- amorphous InGaZnO₄ (a-InGaZnO₄), Zn atom (bonded to 4 O; 3.58 Å from the defect) at interstitial H (charge +1; as a hydroxyl; nearest metals Zn at 2.3 Å, Ga at 2.4 Å, Zn at 2.8 Å, In at 3.0 Å and Ga at 3.1 Å): r²SCAN (remark: such values missed their lab check; a learned potential made the glass; the structure isn't a minimum in HSE06; includes a lasting rearrangement of the glass) ⁶⁷Zn quadrupolar coupling constant C_Q 24.3 MHz, quadrupolar asymmetry 0.26